DFT results

formula; functional; remark; formation energy (against Hf(s), HI(g), NH3(g) and H2(g)) [eV]
Hf(NH₂)I₄ adsorbate on the Hf/N-terminated HfN(100) facet; r²SCAN+rVV10//rev-vdW-DF2; "the same calculation in rev-vdW-DF2 missed its lab check; the program warned about an electronic state"; -12.02